r2SCAN+rVV10 predicts that the reaction N-H* + HfCp(NMe2)3 → N-Hf(NMe2)3* + CpH (HfCp(NMe2)3 = (cyclopentadienyl)tris(dimethylamido)hafnium) on Si(100)-(2×1), with one NH2 and one H on each dimer, and every NH2 on the same side of the row (1.18 nm² cell) has a length of the new Hf-N bond in the product of 2.12 angstrom.